Simulation summary

ErVS4 (space group I41/amd) / DFT-r2SCAN / largest atomic spin magnetic moment: 2.786 μB
Mo6MgCd (space group Pm-3), 1:1 superlattice / BLYP (remark: doubtful: the average over energy may be far from the value at the Fermi level itself, and can even change the other way) / density of electronic states g(E) within roughly 0.4 eV on either side of the Fermi level: 0.648 states/eV per atom
TaWAs2 (space group P21/c), 2:2 superlattice / DFT-r2SCAN / enthalpy of formation: -0.29 eV/atom
alpha-Ta2C (space group P-3m1) / HSEsol / elastic modulus C33: 562.8 GPa / elastic modulus C44: 150.1 GPa / ν (Hill average): 0.269 / v_L (polycrystal): 5.729 km/s / transverse acoustic velocity v_T in polycrystalline form: 3.221 km/s / θ_D^el: 447.9 K